- cubic indium germanate (Fd-3m, cubic): GLLB-SC (remark: doubtful) hole mass (harmonic mean over directions) 2.091 m_e
- MgZr3N4 (Pm-3m): PBEsol bulk modulus 247 GPa